{"compound": "monoclinic ZrO2", "space_group": "P21/c", "system": "N on O's site next to N on O's site, charge +2, spin 1, on the O site with 3 Zr at a mean 2.09 Å and the O site with 3 Zr at a mean 2.09 Å, about C1 symmetry, nucleus: Zr with 6 O at 2.03 to 2.31 Å and 1 N at 2.35 Å, 3.13 Å from the atom with the most spin", "method": "HSE", "remark": "the ground state is unsure", "net f spin on the atom (in its PAW sphere) [electrons]": 0.001}